Calculated properties

compound & symmetry & theory & remark & result \\
\hline
hexagonal ZrK2H6 & P-62m & WC & - & atomic volume 12.5 Å3/atom \\
tetragonal In4Ag2Zr & P4/mmm & PET-MAD-S 1.6 (machine-learned potential) & without LO-TO splitting & highest phonon wavenumber at q = 0 (without LO–TO splitting) 182 cm-1 \\
Ba2PdO4 & Cmmm & DFT (PBEsol) & - & formation energy from the elements -1.69 eV atom⁻¹ \\
orthorhombic WB2 (tungsten diboride) & Cmmm & optB88-vdW & - & DOS near EF (about ±0.4 eV) 0.453 states/eV per atom \\